First-principles data

HSE06 with independent particles run on KScGe₂O₆ in C2/c, wavelength: 589 finished: HSE06 absorption coefficient at 589 nm = 0 per μm, HSE06 high-frequency dielectric constant in the independent-particle approximation = 2.99, Abbe number from the HSE06 band structure = 50.6